Calculated properties

formula; symmetry; functional; result
cubic Zn3BeS4; P-43m; PET-OMat-S (machine-learned potential); "Hill shear modulus 39.40 GPa; aggregate Young's modulus Y (VRH) 100.4 GPa; stiffness matrix element C11 108.7 GPa; stiffness matrix element C12 56.86 GPa; stiffness matrix element C44 52.19 GPa; Poisson's ratio (Voigt–Reuss–Hill average) 0.274"
rhombohedral Al2In3PAs4; R3m; PET-MAD-S 1.6 (machine-learned potential); "Hill shear modulus 31.20 GPa; aggregate Young's modulus Y (VRH) 80.30 GPa; stiffness matrix element C11 109.9 GPa; stiffness matrix element C12 42.19 GPa; stiffness matrix element C13 34.48 GPa; stiffness matrix element C33 123.2 GPa"
tetragonal AlGa2In2As5; I-4m2; PET-OMAD-S (machine-learned potential); "Hill shear modulus 29.75 GPa; aggregate Young's modulus Y (VRH) 76.52 GPa; stiffness matrix element C11 107.0 GPa; stiffness matrix element C12 25.18 GPa; stiffness matrix element C13 46.42 GPa; stiffness matrix element C33 86.75 GPa"
monoclinic SnWS2Te2; C2; PET-OMat-S (machine-learned potential); "Hill shear modulus 3.45 GPa; aggregate Young's modulus Y (VRH) 8.69 GPa; Poisson's ratio (Voigt–Reuss–Hill average) 0.259; polycrystalline longitudinal elastic wave velocity vl 1.567 km s⁻¹; polycrystalline shear wave velocity 0.894 km s⁻¹; θD from the mean sound velocity 86.58 K"
Sc2Se2Te; Immm; PET-OMAD-S+D3(BJ) (machine-learned potential); "Hill shear modulus 36.54 GPa; aggregate Young's modulus Y (VRH) 87.74 GPa; Poisson's ratio (Voigt–Reuss–Hill average) 0.201; polycrystalline longitudinal elastic wave velocity vl 4.354 km s⁻¹; polycrystalline shear wave velocity 2.665 km s⁻¹; θD from the mean sound velocity 302.7 K"
AsSeCl; R3m; PET-OMAD-S+D3(BJ) (machine-learned potential); "Hill shear modulus 17.99 GPa; aggregate Young's modulus Y (VRH) 45.92 GPa; stiffness matrix element C11 76.91 GPa; stiffness matrix element C12 27.74 GPa; stiffness matrix element C13 15.46 GPa; stiffness matrix element C33 48.72 GPa"
cubic Ru4Cr3V; Im-3m; PET-OMat-S (machine-learned potential); "Hill shear modulus 67.15 GPa; aggregate Young's modulus Y (VRH) 179.0 GPa; frequency of the highest optical mode at Γ in the computed cell 251.3 1/cm; Poisson's ratio (Voigt–Reuss–Hill average) 0.333; polycrystalline longitudinal elastic wave velocity vl 5.322 km s⁻¹; polycrystalline shear wave velocity 2.664 km s⁻¹"
monoclinic TiZnAg2S3Te; Cm; GGA-PBEsol; "Hill shear modulus 13.29 GPa; aggregate Young's modulus Y (VRH) 37.04 GPa; Poisson's ratio (Voigt–Reuss–Hill average) 0.394; polycrystalline longitudinal elastic wave velocity vl 3.875 km s⁻¹; polycrystalline shear wave velocity 1.621 km s⁻¹"
tetragonal Cu2SrP; I-4m2; PET-OMat-S (machine-learned potential); "Hill shear modulus 31.55 GPa; aggregate Young's modulus Y (VRH) 81.23 GPa; stiffness matrix element C11 131.3 GPa; stiffness matrix element C12 34.35 GPa; stiffness matrix element C13 31.10 GPa; stiffness matrix element C33 118.3 GPa"
orthorhombic ZnHgMg2Te4; Pmm2; PET-OMAD-S (machine-learned potential); "Hill shear modulus 12.63 GPa; aggregate Young's modulus Y (VRH) 34.16 GPa; Poisson's ratio (Voigt–Reuss–Hill average) 0.353; polycrystalline longitudinal elastic wave velocity vl 3.233 km s⁻¹; polycrystalline shear wave velocity 1.542 km s⁻¹; θD from the mean sound velocity 162.2 K"
orthorhombic PtTa5; Cmmm; MACE-MPA-0 (machine-learned potential); "Hill shear modulus 61.14 GPa; aggregate Young's modulus Y (VRH) 168.2 GPa; Poisson's ratio (Voigt–Reuss–Hill average) 0.375; polycrystalline longitudinal elastic wave velocity vl 4.226 km s⁻¹; polycrystalline shear wave velocity 1.890 km s⁻¹; θD from the mean sound velocity 243.2 K"
rhombohedral ZnHg4S4Se; R3m; Stillinger-Weber (force field); "Hill shear modulus 25.95 GPa; aggregate Young's modulus Y (VRH) 69.26 GPa; stiffness matrix element C11 108.0 GPa; stiffness matrix element C12 52.63 GPa; stiffness matrix element C13 48.93 GPa; stiffness matrix element C33 111.5 GPa"
V2Co3Al; P4/mmm; PET-OMat-S (machine-learned potential); "Hill shear modulus 91.71 GPa; aggregate Young's modulus Y (VRH) 235.3 GPa; stiffness matrix element C11 260.4 GPa; stiffness matrix element C12 146.6 GPa; stiffness matrix element C13 130.8 GPa; stiffness matrix element C33 289.7 GPa"
In2SSe2; R-3m; optB86b-vdW; "Hill shear modulus 19.39 GPa; aggregate Young's modulus Y (VRH) 49.64 GPa; stiffness matrix element C11 93.81 GPa; stiffness matrix element C12 38.72 GPa; stiffness matrix element C13 18.93 GPa; stiffness matrix element C33 39.02 GPa"
monoclinic Ga3InAsN3; Pm; PET-OMAD-S (machine-learned potential); "Hill shear modulus 52.14 GPa; aggregate Young's modulus Y (VRH) 136.8 GPa; frequency of the highest optical mode at Γ in the computed cell 598.7 1/cm; ΔE_mix vs. Pm InGa3As4 and Pm InGa3N4 144.4 meV/atom; Poisson's ratio (Voigt–Reuss–Hill average) 0.312; Vickers hardness predicted by an empirical model 7.873 GPa"
cubic AlTl2LiCl6; Fm-3m; GGA-PBEsol; "Hill shear modulus 16.37 GPa; aggregate Young's modulus Y (VRH) 41.78 GPa; stiffness matrix element C11 49.62 GPa; stiffness matrix element C12 21.81 GPa; stiffness matrix element C44 18.26 GPa"
Bi3SbIn4O12; Pm; GGA-PBEsol; "Hill shear modulus 55.36 GPa; aggregate Young's modulus Y (VRH) 146.7 GPa; frequency of the highest optical mode at Γ in the computed cell 552.3 1/cm; ΔE_mix vs. Pnma BiInO3 and Pnma SbInO3 2.450 meV/atom; Poisson's ratio (Voigt–Reuss–Hill average) 0.326; polycrystalline longitudinal elastic wave velocity vl 4.997 km s⁻¹"
orthorhombic ZnHg2Te3; Imm2; GGA-PBEsol; "Hill shear modulus 16.73 GPa; aggregate Young's modulus Y (VRH) 44.58 GPa; Poisson's ratio (Voigt–Reuss–Hill average) 0.333; polycrystalline longitudinal elastic wave velocity vl 3.019 km s⁻¹; polycrystalline shear wave velocity 1.512 km s⁻¹; θD from the mean sound velocity 158.8 K"
rock-salt SrS; Fm-3m; PET-OMAD-S (machine-learned potential); "Hill shear modulus 32.16 GPa; aggregate Young's modulus Y (VRH) 79.83 GPa; stiffness matrix element C11 117.0 GPa; stiffness matrix element C12 18.60 GPa; stiffness matrix element C44 24.03 GPa; frequency of the highest optical mode at Γ in the computed cell 216.3 1/cm"
Ta3WMo2; P4/mmm; PET-OMat-S (machine-learned potential); "Hill shear modulus 62.09 GPa; aggregate Young's modulus Y (VRH) 170.7 GPa; stiffness matrix element C11 344.5 GPa; stiffness matrix element C12 166.8 GPa; stiffness matrix element C13 167.3 GPa; stiffness matrix element C33 346.6 GPa"
cubic B4As3P; P-43m; PET-OMAD-S (machine-learned potential); "Hill shear modulus 113.0 GPa; aggregate Young's modulus Y (VRH) 267.3 GPa; frequency of the highest optical mode at Γ in the computed cell 740.2 1/cm; ΔE_mix vs. F-43m BP and F-43m BAs 10.67 meV/atom; Poisson's ratio (Voigt–Reuss–Hill average) 0.183; Vickers hardness predicted by an empirical model 17.05 GPa"
cubic Sc3LaS4; Pm-3m; SevenNet-0 (machine-learned potential); "Hill shear modulus 30.63 GPa; aggregate Young's modulus Y (VRH) 83.04 GPa; frequency of the highest optical mode at Γ in the computed cell 316.7 1/cm; ΔE_mix vs. Fm-3m ScS and Fm-3m LaS 109.4 meV/atom; Poisson's ratio (Voigt–Reuss–Hill average) 0.356; polycrystalline longitudinal elastic wave velocity vl 5.742 km s⁻¹"
tetragonal Ti2Zr2GeSi; P4mm; PET-OMat-S (machine-learned potential); "Hill shear modulus 53.72 GPa; aggregate Young's modulus Y (VRH) 140.8 GPa; stiffness matrix element C11 154.7 GPa; stiffness matrix element C12 124.3 GPa; stiffness matrix element C13 77.00 GPa; stiffness matrix element C33 252.3 GPa"
cubic VNa3O4; P-43m; vdW-DF; "Hill shear modulus 18.84 GPa; aggregate Young's modulus Y (VRH) 49.71 GPa; stiffness matrix element C11 68.36 GPa; stiffness matrix element C12 34.67 GPa; stiffness matrix element C44 20.30 GPa"